Formula, Space group, Method, Shear elastic modulus [GPa], Young's modulus E [GPa], Poisson ratio (ν), Density [g cm⁻³], Bulk modulus −V(∂P/∂V) [GPa], A^U
Ca5Co3Si4O16, "P-1, #2", r2SCAN+U, 51.5, 134, 0.30, 3.51, 110, 0.20
Zr2PdN, "Cmcm, #63", r²SCAN, 62.1, 167, 0.35, 8.13, 183, 0.47